formula & system & theory & remark & result \\
\hline
amorphous Ga-Zn oxide (Ga:Zn = 5:1) & O atom (bonded to 3 Ga; 3.28 Å from the defect) at interstitial H (charge -1; as a hydroxyl; nearest metals Zn at 2.3 Å, Ga at 2.3 Å, Ga at 2.4 Å, Ga at 2.7 Å and Ga at 3.0 Å) & LAK on r2SCAN geometries & such values missed their lab check; a learned potential made the glass; metals trap two of the electrons; includes a lasting rearrangement of the glass & quadrupole coupling C_Q of ¹⁷O 5.08 MHz \\
amorphous oxide of In and Ga in the atomic ratio 2:1 & O atom (bonded to 4 In; 3.75 Å from the defect) at interstitial H (charge +1; as a hydroxyl; nearest metals In at 2.5 Å, Ga at 2.6 Å, In at 2.6 Å, Ga at 2.8 Å and In at 2.8 Å) & DFT (r2SCAN) & such values missed their lab check; a learned potential made the glass & quadrupole coupling C_Q of ¹⁷O 1.80 MHz; field-gradient asymmetry η 0.86 \\
In-Ga-Zn oxide (amorphous, 1:3:2 metal atomic ratio) & O atom (bonded to 1 In, 1 Ga and 1 Zn at 1.82 to 2.24 Å), undefected host, quenched structure no. 6 & r2SCAN with semicore states & such values missed their lab check; a learned potential made the glass & quadrupole coupling C_Q of ¹⁷O 2.73 MHz \\
amorphous oxide of Ga and Zn in the atomic ratio 1:1 & O atom (bonded to 1 Ga and 2 Zn at 1.80 to 1.96 Å), undefected host, quenched structure no. 4 & LAK on r2SCAN geometries & such values missed their lab check; a learned potential made the glass & quadrupole coupling C_Q of ¹⁷O 5.16 MHz \\